Calculated properties

Crystal; Case; Method; Remark; Result
180° wall between polar domains on the (10-10) plane of wurtzite Al0.833Mg0.083Si0.083N; IDB* zigzag wall, one random alloy configuration, 216-site supercell; r2SCAN+rVV10; not checked against measurements; "areal energy density of the domain wall 265 mJ/m²; mean domain-wall motion barrier (rigid planar wall, one step) 535 mJ/m²"
180° wall between polar domains on the (10-10) plane of wurtzite Zn0.917Cd0.083O; IDB* zigzag wall, one random alloy configuration, 216-site supercell; PBEsol on r2SCAN+rVV10 geometries; not checked against measurements; "areal energy density of the domain wall 145 mJ/m²; mean domain-wall motion barrier (rigid planar wall, one step) 238 mJ/m²"
180° wall between polar domains on the (11-20) plane of wurtzite Al0.833Yb0.167N; a-plane (armchair) inversion domain boundary, one random occupation of 240 lattice sites; r2SCAN on r2SCAN+rVV10 geometries; not checked against measurements; "areal energy density of the domain wall 252 mJ/m²; mean domain-wall motion barrier (rigid planar wall, one step) 251 mJ/m²"
(010)-oriented 180° domain boundary in polar orthorhombic Hf0.500Zr0.500O2, space group Pca2_1; continuous tetragonal order, polar layers lined up across the wall, single disorder realization, 216 sites; HSE06 on r2SCAN+rVV10 geometries; not checked against measurements; "areal energy density of the domain wall 311 mJ/m²; mean barrier for the wall to move one step, held flat (with oxygen staying in its cation tetrahedron) 42 mJ/m²"
(010)-oriented 180° domain boundary in polar orthorhombic ZrO2, space group Pca2_1; with the tetragonal pattern reversed and the polar layers in register, which is locally Pbca, strained across the polar axis by 0% along a and +1.5% along b; GGA-PBEsol; not checked against measurements; "areal energy density of the domain wall -3 mJ/m²; coherent wall-motion barrier per step with O passing through the cation plane 201.7 mJ/m²; polarization step across the DW, with oxygen crossing the cation plane 134.2 μC cm⁻²"
180° wall between polar domains on the (11-20) plane of wurtzite SiC; {11-20} inversion domain boundary, biaxially strained by +4% in the plane normal to [0001]; r2SCAN+rVV10; not checked against measurements; "areal energy density of the domain wall 443.7 mJ/m²; activation energy per unit area for moving the entire domain wall one step 502.4 mJ/m²; zero-barrier field for rigid domain-wall motion at 0 K 33 MV/cm; domain-to-domain polarization change, ΔP 353.5 μC cm⁻²"
(110)-oriented 180° domain boundary in polar orthorhombic HfO2, space group Pca2_1; a twin that exchanges a and b, by the operation (b,a,-c); r²SCAN; not checked against measurements; "areal energy density of the domain wall 536.4 mJ/m²; energy barrier for collective wall migration by one step (O remains in its cation tetrahedron) 113.0 mJ/m²; difference in polarization between the two sides of the wall, O staying in its cation tetrahedron 104.2 μC cm⁻²"
the 180° domain wall on (110) in polar orthorhombic (Pca21) Hf0.75Zr0.25O2; with the tetragonal pattern kept and the polar layers shifted by half a cell, cations ordered with one Zr in each 12-atom cell; LDA on r2SCAN+rVV10 geometries; "not checked against measurements; the cell's two walls differ"; "areal energy density of the domain wall 443.4 mJ/m²; energy barrier for collective wall migration by one step (O remains in its cation tetrahedron) 36.7 mJ/m²"
(100)-oriented 180° domain boundary in polar orthorhombic Hf0.5Zr0.5O2, space group Pca2_1; with the tetragonal pattern kept and the polar layers in register, cations ordered in planes that alternate along c, at -1% biaxial strain across the polar axis; r2SCAN+rVV10; "not checked against measurements; the cell's two walls differ"; "areal energy density of the domain wall 273 mJ/m²; energy barrier for collective wall migration by one step (O remains in its cation tetrahedron) 89.8 mJ/m²"
180° wall between polar domains on the (21-30) plane of wurtzite Al0.500Sc0.500N; IDB* with kinks 2.5 u.c. apart, migration step = shift of the existing kinks, one random sample, N = 216 sites; HSE06 on r2SCAN+rVV10 geometries; not checked against measurements; areal energy density of the domain wall 157 mJ/m²
180° wall between polar domains on the (31-40) plane of wurtzite CuBr; kinked IDB*, kink spacing 3½ cells, migrating by kink motion, +3% biaxial strain perpendicular to the polar axis; HSE06 on r2SCAN+rVV10 geometries; not checked against measurements; "areal energy density of the domain wall 72.7 mJ/m²; activation energy per unit area for moving the entire domain wall one step 11.2 mJ/m²"
(100) boundary between ferroelectric domains with polarizations 180° apart in tetragonal KNbO3; -1% biaxial strain, ⊥ P_s; HSE06 on r2SCAN+rVV10 geometries; not checked against measurements; areal energy density of the domain wall 16.9 mJ/m²
180° wall between polar domains on the (10-10) plane of wurtzite GaN; IDB* zigzag inversion domain boundary, +3% biaxial strain perpendicular to the c axis; HSE06 on r2SCAN+rVV10 geometries; not checked against measurements; "areal energy density of the domain wall 260.7 mJ/m²; activation energy per unit area for moving the entire domain wall one step 445.0 mJ/m²"
180° wall between polar domains on the (10-10) plane of wurtzite Al0.833Zn0.083Hf0.083N; IDB* zigzag wall, one random alloy configuration, 216-site supercell; HSE06 on r2SCAN+rVV10 geometries; not checked against measurements; "areal energy density of the domain wall 205 mJ/m²; mean domain-wall motion barrier (rigid planar wall, one step) 360 mJ/m²"
the 180° domain wall on (10-10) in wurtzite ZnS; the zigzag inversion boundary IDB*, at +4% biaxial strain across the polar axis; r²SCAN; not checked against measurements; "areal energy density of the domain wall 108.6 mJ/m²; activation energy per unit area for moving the entire domain wall one step 190.8 mJ/m²; domain-to-domain polarization change, ΔP 116.1 μC cm⁻²"
180° wall between polar domains on the (10-10) plane of wurtzite LiI; IDB* zigzag inversion domain boundary, +3% biaxial strain perpendicular to the c axis; GGA-PBEsol; not checked against measurements; "areal energy density of the domain wall 15.7 mJ/m²; activation energy per unit area for moving the entire domain wall one step 37.4 mJ/m²; domain-to-domain polarization change, ΔP 39.3 μC cm⁻²"